Simulation summary

rev-vdW-DF2 predicts that cyclo-C(CHC)CCHCHCH adsorbed on Ir(111) has a minimum adsorbate–surface C–Ir distance of 1.99 Å and a length of the longest C-C bond within the adsorbed species of 1.52 Å.